crystal	theory	remark	specific heat capacity in the harmonic approximation at 100 K [J/g·K]	specific heat capacity in the harmonic approximation at 150 K [J/g·K]	specific heat capacity in the harmonic approximation at 200 K [J/g·K]	specific heat capacity in the harmonic approximation at 250 K [J/g·K]	specific heat capacity in the harmonic approximation at 300 K [J/g·K]	specific heat capacity in the harmonic approximation at 400 K [J/g·K]
amorphous hafnium lanthanum silicon oxide (La/(Hf+La+Si) = 0.37, Si/(Hf+La+Si) = 0.07)	r2SCAN+rVV10	a learned potential made the glass	0.138	0.198	0.243	0.276	0.300	0.330